{"compound": "gaseous TiPh(OMe)3", "system": "name: trimethoxo(phenyl)titanium", "method": "ωB97M-V without VV10//ωB97X-D3(BJ)", "remark": "not checked against measurements", "mean static electronic polarizability [Å³]": 24.6}